DFT results

amorphous SiO<sub>2</sub> sandwiched between TiN(001) electrodes with 1.7 additional O atoms/nm², added Ti atom (bonded to 4 O at 1.85 to 2.02 Å and 1 N at 2.05 Å; 2.1 Å into the amorphous SiO2 from the electrode's outer plane) at Ti on Si's site (2.1 Å into the amorphous SiO2 from the electrode's outer plane) in a stack
functional: LAK ΔSCF on r2SCAN geometries
remark: atoms' shifts narrowly missed their lab check; one small model of the interface; a final state screened by an electron from the metal, up to 1 eV under the poorly screened one
Ti 2p3/2 core-electron binding energy (CEBE) from the Fermi level, with one-line calibration to experiment: 455.91 eV
Ti 2p BE shift vs. the mean BE inside the defect-free electrode: 0.94 eV

amorphous In-Zn oxide (In:Zn = 1:3), In atom (with a share of the trapped electrons; neighbours O at 2.16, 2.19 and 2.40 Å; H at 2.00 Å; nearest metal In at 2.84 Å; 1.63 Å from the defect) at an O vacancy holding one H (charge -1; as H on metal; the missing O was bonded to 3 In and 1 Zn; nearest metals In at 1.6 Å, In at 2.0 Å, Zn at 2.3 Å, In at 2.7 Å and In at 3.6 Å)
functional: LAK ΔSCF on r2SCAN geometries
remark: not checked against measurements; a learned potential made the glass; it may ionize in a larger cell; metals trap two of the electrons, and in HSE06 such forms are almost never as stable as charge +1; without the cell's charged background, about 0.2 eV higher per unit of positive charge
ΔBE(In 3d) relative to the In mean in the defect-free film: -0.55 eV

Cd-substituted ZnS in the zinc blende structure, with a Cd cation site fraction of 33.3%, 0 GPa, Zn<sub>32</sub>Cd<sub>16</sub>S<sub>48</sub> quasirandom supercell, single configuration
functional: DFT (LDA)
remark: not checked against measurements
relative energy with respect to the wurtzite phase: -6.6 meV per formula unit

amorphous mixed oxide of indium, gallium and zinc in the atomic proportions 2:3:1, O atom (bonded to 1 Ga and 3 Zn; 3.01 Å from the defect) at interstitial H (charge -1; as H on metal; nearest metals In at 1.7 Å, Zn at 2.7 Å, Zn at 2.9 Å, Ga at 3.3 Å and Ga at 3.8 Å)
functional: HSE06 on r2SCAN geometries
remark: such values missed their lab check; a learned potential made the glass; usually not the lowest form at this charge; includes a lasting rearrangement of the glass
C_Q (e²qQ/h) of ¹⁷O: 3.21 MHz

fcc Cu Σ5(310)[001] symmetric tilt grain boundary with substitutional Ag, one silver atom for every 0.20 nm² of grain boundary, elongated normal to it at 0 K with transverse dimensions constrained, 40-site bicrystal of least width 3.6 Å, boundaries separated by 12 Å, strain based on the clean bicrystal's length, positive values tensile
functional: DFT-r2SCAN
axial stress at an applied strain of 0%: -1.5 GPa
axial stress at an applied strain of 3%: 3.8 GPa
axial stress at an applied strain of 6%: 8.1 GPa
axial stress at an applied strain of 9%: 11.4 GPa
axial stress at an applied strain of 12%: 14.2 GPa
axial stress at an applied strain of 15%: 16.4 GPa

diamond cubic Si [Fd-3m, No. 227], substitutional molybdenum (Mo<sub>Si</sub>), q = -1, 1 unpaired spin, defect density 1e20 cm⁻³, without phonon-carrier scattering
functional: r2SCAN + T-matrix and Boltzmann transport
remark: this method missed its lab check on dopants that give free carriers; leaves out scattering by the defect's spin or reorientation; sensitive to a small gap between the defect's levels
relative reduction in κ<sub>ph</sub> (300 K): 56 %
added lattice thermal resistivity Δ(1/κ<sub>L</sub>) at 300 K: 7.7 m K/kW

β-Ga<sub>2</sub>O<sub>3</sub> [C2/m, No. 12], vacancy–tin defect pair (V<sub>O</sub>–Sn<sub>Ga</sub>), on a 6-coordinated Ga (⟨Ga–O⟩ = 2.00 Å) and a 4-coordinated O (⟨O–Ga⟩ = 2.01 Å), M = 1 μB (q = +2) and 0 μB (q = +1), metastable structure at q = +2, +1
functional: DD-r2SCAN + one-dimensional multiphonon theory with HSE06 coupling
remark: one charge is never the lowest (negative U); the pair isn't bound at some charges; from an extrapolated curve; such values missed their lab check badly, and real capture can be far faster
direct multiphonon electron capture cross-section at 300 K, charge state +2: 2.8e-15 cm²

polar orthorhombic HfO<sub>2</sub> [Pca2<sub>1</sub>, No. 29], oxygen–silicon defect pair (O<sub>i</sub>–Si<sub>Hf</sub>), charge +1, spin 1/2, about C1 symmetry, nucleus: O with 3 Hf at 1.99 to 2.07 Å, 2.38 Å from the atom with the most spin
functional: DFT-HSE06
remark: the electron may be partly the host's own
isotropic hyperfine parameter a for ¹⁷O: -7.61 MHz
A<sub>dip</sub>(¹⁷O) (A∥ = A<sub>iso</sub> + 2A_dip): -5.83 MHz
eQV_zz/h at the ¹⁷O nucleus: -1.11 MHz
quadrupolar asymmetry parameter η<sub>Q</sub>: 0.59
Voronoi atomic spin population ρ: 0.032 electrons
site-projected net spin of s character (PAW sphere): 0.001 electrons

OH adsorbed on the Ir(211) surface precovered with 9.1 × 10^14 CO/cm², supercell area of 1.09 nm²
functional: rev-vdW-DF2
remark: this method missed its lab check on clean surfaces
formation energy with H<sub>2</sub>O(g) and H<sub>2</sub>(g) as reference states: 0.37 eV
change in adsorption energy relative to the clean surface (positive = weaker binding): 1.06 eV

conversion of adsorbed C<sub>2</sub>H<sub>2</sub> and adsorbed oxygen into adsorbed CHC and adsorbed OH on Rh(100)
functional: harmonic transition-state theory on RPBE//rev-vdW-DF2
200 °C forward rate constant per site at unit coverages, log10(k/s⁻¹): 0.2
300 °C forward rate constant per site at unit coverages, log10(k/s⁻¹): 2.4
400 °C forward rate constant per site at unit coverages, log10(k/s⁻¹): 3.9
lg(k<sub>rev</sub>/s⁻¹) at 300 °C, site-normalised, unit coverages: 2.1

SiO<sub>2</sub>(101) (α-cristobalite, 4.9 single silanols/nm²), reaction O-H* + BF3 → O-BF2* + HF (first ligand exchange), cell area 1.63 nm²
functional: HSE06-D3(BJ)//r2SCAN+rVV10 with a ωB97M-V cluster correction
remark: r2SCAN+rVV10 missed its lab check on barriers
E<sub>act</sub> (adsorbed reactants → TS): 0.71 eV
barrier height measured from the separated reactants: 0.03 eV
E(TS) − E(adsorbed products): 0.62 eV
overall barrier E<sub>b</sub> (biggest climb from any state to a downstream state, up to and including desorption): 0.71 eV

cubic Y<sub>2</sub>O<sub>3</sub> [Ia-3, No. 206], hafnium–calcium defect pair (Hf<sub>Y</sub>–Ca<sub>Y</sub>), charge +1, spin 1/2, on the Y site with 6 O at a mean 2.28 Å and the Y site with 6 O at a mean 2.28 Å, about C1 symmetry, nucleus: O with 4 Y at 2.22 to 2.37 Å, 2.99 Å from the atom with the most spin
functional: r2SCAN on HSE06 geometries
remark: in a test radical the isotropic part was over 25% off the all-electron value
isotropic hyperfine parameter a for ¹⁷O: -10.1 MHz
A<sub>dip</sub>(¹⁷O) (A∥ = A<sub>iso</sub> + 2A_dip): -10.7 MHz